Calculations on the gas-phase dissociative ionization e⁻ + RhMe3 → RhMe2 + CH3⁺ + 2 e⁻ with r2SCAN-D4//ωB97X-D3(BJ) (remark: not checked against measurements) yield a thermochemical threshold at 0 K of 12.60 eV.

Calculations on the gas-phase dissociative electron attachment e⁻ + Al(SH) → Al⁻ + SH with r2SCAN-D4//ωB97X-D3(BJ) (remark: not checked against measurements) yield a thermochemical threshold at 0 K of 3.22 eV.

Calculations on the gas-phase dissociative electron attachment e⁻ + HfF3(NMe2) → HfF2(NMe2) + F⁻ with r2SCAN-D4//ωB97X-D3(BJ) (remark: not checked against measurements) yield a thermochemical threshold at 0 K of 3.54 eV.

With ωB97M-V//ωB97X-D3(BJ), we obtain for the gas-phase dissociative ionization e⁻ + HfCl(OH) → HfCl + OH⁺ + 2 e⁻ (remark: not checked against measurements; the spin-orbit correction may lower a closed shell slightly too much) a thermochemical threshold at 0 K of 18.74 eV.

With ωB97M-V//ωB97X-D3(BJ), we obtain for the gas-phase DEA reaction CoClBr2 + e⁻ → CoBr2⁻ + Cl (remark: not checked against measurements) a thermochemical threshold at 0 K of -1.02 eV.

Calculations on the gas-phase dissociative electron attachment e⁻ + GaCl2(NHtBu) → GaCl(NHtBu)⁻ + Cl with PBE0-D3(BJ)//ωB97X-D3(BJ) (remark: not checked against measurements) yield a thermochemical threshold at 0 K of 2.06 eV.

With ωB97M-V//ωB97X-D3(BJ), we obtain for H⁺ fragment ion production via e⁻ + MoH2Cl → MoHCl + H⁺ + 2e⁻ in the gas phase (remark: not checked against measurements) a thermochemical threshold at 0 K of 15.91 eV.

Calculations on Cl⁺ fragment ion production via e⁻ + InCl3(PH3) → InCl2(PH3) + Cl⁺ + 2e⁻ in the gas phase with PBE0-D3(BJ)//ωB97X-D3(BJ) (remark: not checked against measurements) yield a thermochemical threshold at 0 K of 16.82 eV.

With ωB97M-V//ωB97X-D3(BJ), we obtain for the reaction CoO(OH)(g) + e⁻ → CoO⁺(g) + OH(g) + 2e⁻ (remark: not checked against measurements) a thermochemical threshold at 0 K of 12.50 eV.

With B2GP-PLYP-D3(BJ)//ωB97X-D3(BJ), we obtain for the gas-phase dissociative electron attachment e⁻ + MoMeCl → MoCl⁻ + CH3 (remark: not checked against measurements; a ground state's spin is unsure) a thermochemical threshold at 0 K of 1.25 eV.

Calculations on the gas-phase ion-pair formation e⁻ + MnCp(NH2) → MnCp⁺ + NH2⁻ + e⁻ with PBE0-D3(BJ)//ωB97X-D3(BJ) (remark: not checked against measurements) yield a thermochemical threshold at 0 K of 9.35 eV.

Calculations on the gas-phase dissociative ionization e⁻ + GaMe2(OPh) → GaMe2⁺ + OPh + 2 e⁻ with ωB97M-V//ωB97X-D3(BJ) (remark: not checked against measurements) yield a thermochemical threshold at 0 K of 9.35 eV.

Calculations on the gas-phase dissociative ionization e⁻ + SiF2ClI → SiFClI⁺ + F + 2 e⁻ with PBE0-D3(BJ)//ωB97X-D3(BJ) (remark: not checked against measurements) yield a thermochemical threshold at 0 K of 14.24 eV.

Calculations on the gas-phase DEA reaction BCl3(AsH3) + e⁻ → BCl2(AsH3)⁻ + Cl with r2SCAN-D4//ωB97X-D3(BJ) (remark: not checked against measurements) yield a thermochemical threshold at 0 K of 3.42 eV.

Calculations on the gas-phase dissociative ionization e⁻ + SiF2(NEtMe) → SiF2⁺ + NEtMe + 2 e⁻ with ωB97M-V//ωB97X-D3(BJ) (remark: not checked against measurements) yield a thermochemical threshold at 0 K of 12.61 eV.

With CCSD(T)//ωB97X-D3(BJ), we obtain for the gas-phase dissociative electron attachment e⁻ + iPrNH2 → CH3CH(CH2)NH2 + H⁻ (parent molecule: isopropylamine) (remark: not checked against measurements) a thermochemical threshold at 0 K of 3.61 eV.

With ωB97M-V//ωB97X-D3(BJ), we obtain for electron-attachment-induced NSi2H6 loss from gas-phase TaCl4(NSi2H6) giving TaCl4⁻ (remark: not checked against measurements; a ground state's spin is unsure) a thermochemical threshold at 0 K of 1.90 eV.

Calculations on the gas-phase electron–FeCl(CO)3 collision process yielding the Fe(CO)3⁺ fragment ion, a neutral Cl atom and 2 free electrons with PBE0-D3(BJ)//ωB97X-D3(BJ) (remark: not checked against measurements; a ground state's spin is unsure) yield a thermochemical threshold at 0 K of 10.51 eV.

Calculations on the gas-phase dissociative electron attachment e⁻ + InMe(OSiMe3) → InMe + OSiMe3⁻ with r2SCAN-D4//ωB97X-D3(BJ) (remark: not checked against measurements) yield a thermochemical threshold at 0 K of -0.05 eV.

Calculations on dissociative electron attachment to gas-phase RuO4 yielding O⁻ and RuO3 with r2SCAN-D4//ωB97X-D3(BJ) (remark: not checked against measurements) yield a thermochemical threshold at 0 K of 3.09 eV.

With r2SCAN-D4//ωB97X-D3(BJ), we obtain for dissociative electron ionisation of isolated CF3NO (products: CF3, NO⁺, 2 e⁻) (parent molecule: trifluoronitrosomethane) a thermochemical threshold at 0 K of 11.07 eV.

With B2GP-PLYP-D3(BJ)//ωB97X-D3(BJ), we obtain for electron-impact ion-pair formation from gas-phase TaOF2 giving TaOF⁺ and F⁻ (remark: not checked against measurements) a thermochemical threshold at 0 K of 11.42 eV.

Calculations on the gas-phase dissociative electron attachment e⁻ + Se(NMe2)(OH) → Se(NMe2)⁻ + OH with r2SCAN-D4//ωB97X-D3(BJ) (remark: not checked against measurements) yield a thermochemical threshold at 0 K of 1.13 eV.

With B2GP-PLYP-D3(BJ)//ωB97X-D3(BJ), we obtain for the gas-phase electron–MoSCl2 collision process yielding the MoCl2⁺ fragment ion, a neutral S atom and 2 free electrons (remark: not checked against measurements; spin-contaminated) a thermochemical threshold at 0 K of 13.32 eV.

Calculations on the gas-phase dissociative electron attachment e⁻ + BCl(NMe3) → BCl⁻ + NMe3 with B2GP-PLYP-D3(BJ)//ωB97X-D3(BJ) (remark: not checked against measurements) yield a thermochemical threshold at 0 K of 0.62 eV.

With r2SCAN-D4//ωB97X-D3(BJ), we obtain for the gas-phase dissociative electron attachment e⁻ + ZnEtI → ZnEt + I⁻ (remark: not checked against measurements) a thermochemical threshold at 0 K of 0.41 eV.

Calculations on the gas-phase dissociative ionization e⁻ + BEtCl2 → BCl2 + C2H5⁺ + 2 e⁻ with PBE0-D3(BJ)//ωB97X-D3(BJ) (remark: not checked against measurements) yield a thermochemical threshold at 0 K of 12.41 eV.

Calculations on the gas-phase dissociative ionization e⁻ + MgCl(NMe2) → MgCl + NMe2⁺ + 2 e⁻ with r2SCAN-D4//ωB97X-D3(BJ) (remark: not checked against measurements; a ground state's spin is unsure; the ion is taken intact, though it has a lower isomer) yield a thermochemical threshold at 0 K of 11.15 eV.

With PBE0-D3(BJ)//ωB97X-D3(BJ), we obtain for the gas-phase ion-pair formation e⁻ + YCl3(AsH3) → YCl3⁻ + AsH3⁺ + e⁻ (remark: not checked against measurements) a thermochemical threshold at 0 K of 8.91 eV.

With PBE0-D3(BJ)//ωB97X-D3(BJ), we obtain for O⁺ fragment ion production via e⁻ + WO2Cl → WOCl + O⁺ + 2e⁻ in the gas phase (remark: not checked against measurements) a thermochemical threshold at 0 K of 20.76 eV.

Calculations on dissociative electron attachment to gas-phase BiI2 yielding I⁻ and BiI with r2SCAN-D4//ωB97X-D3(BJ) (remark: not checked against measurements) yield a thermochemical threshold at 0 K of -1.25 eV.

Calculations on the gas-phase dissociative electron attachment e⁻ + SeMe(NCO) → SeMe + NCO⁻ with PBE0-D3(BJ)//ωB97X-D3(BJ) (remark: not checked against measurements) yield a thermochemical threshold at 0 K of -0.78 eV.